Computed values

| Crystal | Case | Theory | Remark | Initial-state shift in the 2p binding energy of one germanium atom caused by the defect centered 3.9 Å away [eV] | Initial-state shift in the 2p binding energy of one silicon atom caused by the defect centered 3.9 Å away [eV] |
|---|---|---|---|---|---|
| nitrided SiO2 on Si0.75Ge0.25(110) strained to Si | N dangling bond (backed by two Si) with O in place of the N (charge 0; 0.1 Å into the amorphous SiO2 from the interface; nearest its centre are O at 0.0 Å, Si at 1.6 Å and Si at 1.6 Å) in a stack | PBEsol on HSE06 geometries | atoms' shifts narrowly missed their lab check; one small model of the interface | 0.02 | 0.00 |